compound, space group, case, method, remark, result
B8 MgTe, -, "Rh dopant on a Mg site (Rh(Mg)), on 1 of 18 sublattice sites", DFT (PBEsol), -, net magnetic moment of the simulation cell (spin only) 0.998 μB; largest atomic spin magnetic moment 0.506 μB
Zr5Ru6Al, C2/m, "Ta substituting for Zr (site 3 of 3), 1 in 10", r2SCAN meta-GGA, -, unit-cell edge length a 7.867 angstrom; cell parameter along the b axis 13.63 angstrom; c lattice constant 4.533 angstrom; average bond length at the dopant site (8 nearest neighbors) 2.738 angstrom; relative variation of the volume per atom -0.825 %
ScRh₄, "C2/m, #12", "Lu dopant on a Sc site (Lu(Sc)), on 1 of 6 sublattice sites", r2SCAN+SOC, -, "near-Fermi-level density of states (DOS, window half-width ≈ 0.4 eV) 0.999 states/eV per atom"
In₇P₆As, "Imm2, #44", "Ge dopant on an In site (Ge(In)) (site 3 of 4), on 1 of 14 sublattice sites", HLE17, -, theoretical max. energy gap near E_F 0.495 eV; theoretical HOMO-LUMO energy gap ΔE_HL 0.000 eV
InAl₇N₈, "Pm, #6", -, mBEEF, -, theoretical max. energy gap near E_F 3.258 eV; theoretical HOMO-LUMO energy gap ΔE_HL 3.258 eV
Cd₂Zn₂S₃Se, "R3m, #160", "In dopant on a Cd site (In(Cd)) (site 1 of 2), on 1 of 8 sublattice sites", r2SCAN+rVV10, -, substitution energy 1.19 eV
fluorite-type UN₂, -, "(111) surface, t_film = 18.1 Å", PET-OMat-S (machine-learned potential), -, E_surf 0.99 J m⁻²
YCuPb, -, "slab cut parallel to the (10-10) plane, approx. thickness 8 Å, Au instead of the outermost Cu", MS0, doubtful, "near-Fermi-level density of states (DOS, window half-width ≈ 0.2 eV) 0.568 states/eV per atom"
U2Cu2As3O, P4/nmm, -, HLE17, -, "near-Fermi-level density of states (DOS, window half-width ≈ 0.4 eV) 0.517 states/eV per atom; spin polarisation of the electronic states near the Fermi level 68.65 %; largest atomic spin magnetic moment 2.711 μB"
La3Ir2PtSn3, P31m, "Ga substituting for Sn, 1 in 9", r2SCAN meta-GGA, -, substitution energy 0.29 eV
KNaMg₂P₂, "P4mm, #99", "As dopant on a P site (As(P)) (site 2 of 2), on 1 of 8 sublattice sites", HSE06 hybrid DFT, -, theoretical max. energy gap near E_F 2.102 eV; theoretical HOMO-LUMO energy gap ΔE_HL 2.102 eV
Mn3Sb, -, "(111) film, about 9 Å thick", DFT (PBEsol), -, "near-Fermi-level density of states (DOS, window half-width ≈ 0.2 eV) 1.044 states/eV per atom; spin polarisation of the electronic states near the Fermi level -14.01 %; largest atomic spin magnetic moment 2.495 μB"
Po, R-3m, "(11-20) surface, 11.9 Å film", DFT-LDA, doubtful, E_surf 0.49 J m⁻²
Mn₂CoAl, "P4mm, #99", "(110) surface, t_film = 6.0 Å", BEEF-vdW, doubtful: it includes the strain energy of another functional's geometry, E_surf 1.85 J m⁻²
hcp Ba, P63/mmc, "(0001) surface, 14.2 Å film", WC, doubtful: it includes the strain energy of another functional's geometry, E_surf 0.33 J m⁻²
Ti₂Ga, "Cmcm, #63", -, DFT (PBEsol), -, "near-Fermi-level density of states (DOS, window half-width ≈ 0.4 eV) 1.047 states/eV per atom"